{"compound": "tetragonal Ge2 La2 Sc1", "space_group": "P4/mbm, No. 127", "system": "(100) surface plane, 14.9 Å film", "method": "GGA-PBEsol", "work function [eV]": 2.58}
{"compound": "hexagonal Al3 Ga2 Pt1 Sc3", "space_group": "P-62m, No. 189", "system": "(10-10) surface plane, 5.8 Å film", "method": "GGA-PBEsol", "work function [eV]": 3.69}
{"compound": "trigonal C2 Hf3 S2 Sc1", "space_group": "P3m1, No. 156", "system": "(11-20) surface plane, 5.0 Å film", "method": "HSE", "work function [eV]": 3.18}
{"compound": "monoclinic Pt1 Se3 Ta1 Te1", "space_group": "Cm, No. 8", "system": "two-dimensional crystal, 4 layers", "method": "rev-vdW-DF2", "remark": "doubtful", "work function [eV]": 4.37}
{"compound": "NiCu2Sn4", "space_group": "C2/m", "system": "(001) surface, 10.3 Å film", "method": "r2SCAN+rVV10", "work function [eV]": 4.43}
{"compound": "Hf1 Pt1 Se8 Sn2", "system": "substitutional gallium on the tin site (Ga_Sn) (site 2 of 2) in a sheet, 1 in 6", "method": "GGA-PBEsol", "work function [eV]": 5.61}
{"compound": "rhombohedral As1 Bi2 Te1", "space_group": "R-3m, No. 166", "system": "(10-10) surface plane, 7.8 Å film", "method": "r2SCAN+SOC", "work function [eV]": 4.45}
{"compound": "tetragonal Ca1 Hf1 Ni2", "space_group": "P4/mmm, No. 123", "system": "(110) surface plane, 6.8 Å film", "method": "OFR2", "work function [eV]": 3.24}
{"compound": "rhombohedral As2 Mg1 Sn2", "space_group": "R-3m, No. 166", "system": "(11-20) surface plane, 8.1 Å film", "method": "GGA-PBEsol", "work function [eV]": 4.58}
{"compound": "rhombohedral Co1 Ge4 Pt1", "space_group": "R-3m, No. 166", "system": "(11-20) surface plane, 8.1 Å film", "method": "r2SCAN+rVV10", "work function [eV]": 4.96}
{"compound": "Sr2AuCu", "space_group": "P21/m", "system": "(010) surface, 8.9 Å film", "method": "r²SCAN", "work function [eV]": 2.74}
{"compound": "tetragonal Rh1 Ru1 Zr4", "space_group": "P4/mmm, No. 123", "system": "(110) surface plane, 9.3 Å film", "method": "HSE", "work function [eV]": 3.90}
{"compound": "Ca3 In2 Mg2", "system": "thin film exposing the (001) face, about 10 Å thick (on the ordered crystal's own axes), with Li for the outermost Ca", "method": "GGA-PBEsol", "work function [eV]": 3.38}
{"compound": "C1 Ti2", "system": "thin film exposing the (100) face, about 10 Å thick, with Cr for the outermost Ti", "method": "rMS-RPBEl", "work function [eV]": 3.72}
{"compound": "trigonal Ge2 La1 Mg1 Pd2", "space_group": "P-3m1, No. 164", "system": "(10-10) surface plane, 15.0 Å film", "method": "GGA-PBEsol", "work function [eV]": 4.47}
{"compound": "tetragonal Ge1 Pd2 Si1", "space_group": "P4mm, No. 99", "system": "(110) surface plane, 9.6 Å film", "method": "HSE", "remark": "doubtful", "work function [eV]": 4.72}
{"compound": "tetragonal Ag2 In1 Y3", "space_group": "P4/mmm, No. 123", "system": "(110) surface plane, 5.1 Å film", "method": "HSE", "work function [eV]": 3.38}
{"compound": "tetragonal Al1 Hf5 Pb2", "space_group": "I4/mcm, No. 140", "system": "(101) surface plane, 4.9 Å film", "method": "HSE", "work function [eV]": 4.25}
{"compound": "tetragonal Nb6 Pt1 V1", "space_group": "I4/mmm, No. 139", "system": "(100) surface plane, 9.1 Å film", "method": "HSE", "work function [eV]": 4.46}
{"compound": "monoclinic Al2 Ni1", "space_group": "C2/m, No. 12", "system": "(100) surface plane, 6.4 Å film", "method": "r²SCAN", "work function [eV]": 4.58}
{"compound": "MgAu8Ga2", "space_group": "C2/m", "system": "(110) surface, 7.7 Å film", "method": "HSE", "work function [eV]": 4.89}
{"compound": "orthorhombic Ag1 In2 Ni1", "space_group": "Imm2, No. 44", "system": "(010) surface plane, 6.5 Å film", "method": "r²SCAN", "remark": "doubtful: the cell's symmetry or starting geometry may have kept it from a lower structure", "work function [eV]": 4.23}
{"compound": "trigonal S3 Sc2 Y1", "space_group": "P-3m1, No. 164", "system": "(11-20) surface plane, 7.4 Å film", "method": "SOGGA", "work function [eV]": 2.95}
{"compound": "YHfP2", "system": "(11-20) film, about 8 Å thick (on the ordered crystal's own axes)", "method": "GGA-PBEsol", "work function [eV]": 3.82}